1. monoclinic Ag4 La1 Zn8 (space group C2/m, No. 12), neutral missing Ag atom (v$_{\mathrm{Ag}}$) (site 1 of 2), 26-atom supercell: BEEF-vdW density of states N(E) averaged over approximately E$_{F}$ ± 0.4 eV 0.483 states/eV per atom